Computed values

Crystal & Space group & Case & Theory & Interatomic distance of the most elongated Mo-P neighbor pair at 17.5% applied shear strain [Å] & Interatomic distance of the most elongated Mo-P neighbor pair at 19.2% applied shear strain [Å] & Interatomic distance of the most elongated Mo-P neighbor pair at 21% applied shear strain [Å] \\
\hline
MoP & P-6m2 & WC-type structure, in shear on (0001) along [1-100], other stresses relaxed & r²SCAN & 2.800 & 2.860 & 2.927 \\